Calculated properties

compound  case  theory  remark  vertical (-1 → 0) level relative to the valence band maximum of 4H-SiC [eV]  reorganization energy in the final charge state, q = -1 → 0 [eV]  mass-weighted displacement ΔQ between charge states 0 and -1 [amu^½ Å]
O_i near the SiO₂/4H-SiC interface on the polar c-plane faces  Si-face 4H-SiC(0001)/SiO₂ interface 1, 4.6 Å on the 4H-SiC side, 1 C + 1 Si coordination for charge 0, 3 Si coordination for charge -2  DFT-HSE06  one site in one model; one charge is only metastable; a charge may be bound only by the small cell; this method missed its lab check  3.09  0.38  1.0